{"formula": "TaRu3O8", "sg": "C2/m", "case": "at 5 GPa", "xc": "PBEsol", "computed band gap [eV]": 0.0}
{"formula": "Au5Ag4Sb", "sg": "P3m1", "case": "under 4 GPa", "xc": "r²SCAN", "computed band gap [eV]": 0.0}
{"formula": "cubic BaZrO3", "sg": "Pm-3m", "case": "started as P4/mbm", "xc": "PBEsol", "average electronic part of the relative permittivity": 4.934, "mean long-wavelength refractive index": 2.221, "refractive index difference ne − no": 0.000, "lab value": "electronic permittivity 4"}
{"formula": "YPd2P2", "sg": "P4/nmm", "xc": "HSE06", "near-Fermi-level density of states (DOS, window half-width ≈ 0.2 eV) [states/eV per atom]": 0.199}
{"formula": "Co2Pd2Cu3", "sg": "Imm2", "case": "+2% [100] uniaxial strain", "xc": "EAM (force field)", "total energy per atom referenced to zero strain [meV/atom]": 1.525, "axial stress under uniaxial loading (tensile positive) [GPa]": 1.833}
{"formula": "V2IrNi2Si4", "sg": "P3m1", "case": "+1% [0001] uniaxial strain", "xc": "r²SCAN", "near-Fermi-level density of states (DOS, window half-width ≈ 0.2 eV) [states/eV per atom]": 0.363, "spin polarisation near the Fermi level [%]": 32.87, "largest atomic spin magnetic moment [μB]": 1.076}
{"formula": "RuCuAl4", "sg": "C2/m", "xc": "BEEF-vdW", "formation energy [eV per atom]": -0.4}
{"formula": "ZrW2S8", "sg": "P-3m1", "xc": "MS1", "remark": "doubtful", "CBM effective mass [m₀]": 0.81}
{"formula": "CrAu4", "sg": "I4/m", "case": "parallel spin alignment", "xc": "r²SCAN", "volume per atom [Å³ per atom]": 17}
{"formula": "Rh4NiPtAl6", "sg": "C2/m", "xc": "MACE-MPA-0 (machine-learned potential)", "min. optical phonon freq. at Γ (imag. as negative) [cm^-1]": 82.78}
{"formula": "CsNaCd2Sb2", "sg": "P-3m1", "xc": "PET-MAD-S 1.6 (machine-learned potential)", "formation energy [eV per atom]": -0.5}
{"formula": "phi-AgIn2", "case": "-0.75% [001] uniaxial strain", "xc": "PBEsol", "remark": "doubtful: the k-mesh, or the interpolation on it, may be too coarse", "total energy per atom referenced to zero strain [meV/atom]": 0.464, "axial stress under uniaxial loading (tensile positive) [GPa]": -0.382}